{"compound": "Ti4CSb2N", "space_group": "P-3m1", "method": "r²SCAN", "orbital-resolved DOS at EF for Ti 3d (eV⁻¹ per Ti atom)": 0.73, "orbital-resolved DOS at EF for C 2p (eV⁻¹ per C atom)": 0.075, "orbital-resolved DOS at EF for Sb 5s (eV⁻¹ per Sb atom)": 0.019, "orbital-resolved DOS at EF for Sb 5p (eV⁻¹ per Sb atom)": 0.35, "orbital-resolved DOS at EF for N 2p (eV⁻¹ per N atom)": 0.058}
{"compound": "Pt3Mn", "space_group": "Cmmm", "method": "r²SCAN", "orbital-resolved DOS at EF for Mn 3d (eV⁻¹ per Mn atom)": 0.19, "orbital-resolved DOS at EF for Pt 5d (eV⁻¹ per Pt atom)": 0.87}
{"compound": "Ga7Co2Sc3", "space_group": "P2/m", "method": "r²SCAN", "orbital-resolved DOS at EF for Sc 3d (eV⁻¹ per Sc atom)": 0.63, "orbital-resolved DOS at EF for Co 3d (eV⁻¹ per Co atom)": 0.84, "orbital-resolved DOS at EF for Ga 4s (eV⁻¹ per Ga atom)": 0.019, "orbital-resolved DOS at EF for Ga 4p (eV⁻¹ per Ga atom)": 0.23}
{"compound": "Ba3LaZn4", "space_group": "P4/mmm", "method": "r²SCAN", "orbital-resolved DOS at EF for Ba 5d (eV⁻¹ per Ba atom)": 0.80, "orbital-resolved DOS at EF for La 5d (eV⁻¹ per La atom)": 0.84, "orbital-resolved DOS at EF for La 4f (eV⁻¹ per La atom)": 0.13, "orbital-resolved DOS at EF for Zn 3d (eV⁻¹ per Zn atom)": 0.006}
{"compound": "SrPt4Si12", "space_group": "Im-3", "method": "r²SCAN", "orbital-resolved DOS at EF for Sr 4d (eV⁻¹ per Sr atom)": 0.29, "orbital-resolved DOS at EF for Pt 5d (eV⁻¹ per Pt atom)": 0.15, "orbital-resolved DOS at EF for Si 3p (eV⁻¹ per Si atom)": 0.58}
{"compound": "Ni4Zr3Si2", "space_group": "P-62m", "method": "r²SCAN", "orbital-resolved DOS at EF for Zr 4d (eV⁻¹ per Zr atom)": 0.87, "orbital-resolved DOS at EF for Ni 3d (eV⁻¹ per Ni atom)": 0.95, "orbital-resolved DOS at EF for Si 3p (eV⁻¹ per Si atom)": 0.41}
{"compound": "Zr4TiTe8", "space_group": "R-3m", "method": "r2SCAN+rVV10", "orbital-resolved DOS at EF for Zr 4d (eV⁻¹ per Zr atom)": 0.83, "orbital-resolved DOS at EF for Ti 3d (eV⁻¹ per Ti atom)": 1.36, "orbital-resolved DOS at EF for Te 5s (eV⁻¹ per Te atom)": 0.007, "orbital-resolved DOS at EF for Te 5p (eV⁻¹ per Te atom)": 0.10}
{"compound": "InAg", "space_group": "P21/m", "method": "r²SCAN", "orbital-resolved DOS at EF for Ag 4d (eV⁻¹ per Ag atom)": 0.041, "orbital-resolved DOS at EF for In 5s (eV⁻¹ per In atom)": 0.11, "orbital-resolved DOS at EF for In 5p (eV⁻¹ per In atom)": 0.32}
{"compound": "AuCu2La8", "space_group": "C2/m", "method": "r²SCAN", "orbital-resolved DOS at EF for La 5d (eV⁻¹ per La atom)": 0.78, "orbital-resolved DOS at EF for La 4f (eV⁻¹ per La atom)": 0.097, "orbital-resolved DOS at EF for Cu 3d (eV⁻¹ per Cu atom)": 0.076, "orbital-resolved DOS at EF for Au 5d (eV⁻¹ per Au atom)": 0.088}
{"compound": "AlPd2La2", "space_group": "C2/c", "method": "r²SCAN", "orbital-resolved DOS at EF for La 5d (eV⁻¹ per La atom)": 0.82, "orbital-resolved DOS at EF for La 4f (eV⁻¹ per La atom)": 0.098, "orbital-resolved DOS at EF for Pd 4d (eV⁻¹ per Pd atom)": 0.17, "orbital-resolved DOS at EF for Al 3p (eV⁻¹ per Al atom)": 0.63}
{"compound": "Sn3Ga3La2", "space_group": "Pmmm", "method": "r²SCAN", "orbital-resolved DOS at EF for La 5d (eV⁻¹ per La atom)": 0.40, "orbital-resolved DOS at EF for La 4f (eV⁻¹ per La atom)": 0.13, "orbital-resolved DOS at EF for Ga 4s (eV⁻¹ per Ga atom)": 0.080, "orbital-resolved DOS at EF for Ga 4p (eV⁻¹ per Ga atom)": 0.30, "orbital-resolved DOS at EF for Sn 5s (eV⁻¹ per Sn atom)": 0.071, "orbital-resolved DOS at EF for Sn 5p (eV⁻¹ per Sn atom)": 0.37}
{"compound": "AmCuRb2Cl6", "space_group": "C2/m", "method": "r2SCAN+rVV10", "orbital-resolved DOS at EF for Cu 3d (eV⁻¹ per Cu atom)": 0.52, "orbital-resolved DOS at EF for Am 6d (eV⁻¹ per Am atom)": 0.013, "orbital-resolved DOS at EF for Am 5f (eV⁻¹ per Am atom)": 2.35, "orbital-resolved DOS at EF for Cl 3p (eV⁻¹ per Cl atom)": 0.073}
{"compound": "InCo6Y12", "space_group": "Im-3", "method": "r²SCAN", "orbital-resolved DOS at EF for Y 4d (eV⁻¹ per Y atom)": 0.65, "orbital-resolved DOS at EF for Co 3d (eV⁻¹ per Co atom)": 0.67, "orbital-resolved DOS at EF for In 5s (eV⁻¹ per In atom)": 0.006, "orbital-resolved DOS at EF for In 5p (eV⁻¹ per In atom)": 0.31}
{"compound": "Ta2MnCo", "space_group": "Fm-3m", "method": "r²SCAN", "orbital-resolved DOS at EF for Ta 5d (eV⁻¹ per Ta atom)": 0.34, "orbital-resolved DOS at EF for Mn 3d (eV⁻¹ per Mn atom)": 0.22, "orbital-resolved DOS at EF for Co 3d (eV⁻¹ per Co atom)": 0.16}
{"compound": "Au3Ag5", "space_group": "Cmmm", "method": "r²SCAN", "orbital-resolved DOS at EF for Ag 4d (eV⁻¹ per Ag atom)": 0.039, "orbital-resolved DOS at EF for Au 5d (eV⁻¹ per Au atom)": 0.066}
{"compound": "LaPdCuAu", "space_group": "R3m", "method": "r²SCAN", "orbital-resolved DOS at EF for La 5d (eV⁻¹ per La atom)": 0.57, "orbital-resolved DOS at EF for La 4f (eV⁻¹ per La atom)": 0.057, "orbital-resolved DOS at EF for Pd 4d (eV⁻¹ per Pd atom)": 0.12, "orbital-resolved DOS at EF for Cu 3d (eV⁻¹ per Cu atom)": 0.093, "orbital-resolved DOS at EF for Au 5d (eV⁻¹ per Au atom)": 0.053}